First-principles data

crystal & symmetry & method & result \\
\hline
PrAlO3 & R-3c & HSE12s & highest spin moment of any atom 1.925 Bohr magnetons \\
orthorhombic SrSnSSe & Pmm2 & HSE06 & lattice constant a 4.246 Å; b 6.010 Å; cell parameter along the c axis 4.459 Å; mass density 4.632 g/cm^3; mean NN distance 2.867 Å \\
monoclinic Ba$_5$SrTe$_2$Se$_4$ & C2/m & BEEF-vdW & E$_f$ -2.04 eV per atom \\
hexagonal Zr$_4$SiC$_2$S & P$\bar{6}$m2 & HSE06 & density of states N(E) averaged over approximately E$_F$ ± 0.2 eV 0.298 states/eV per atom \\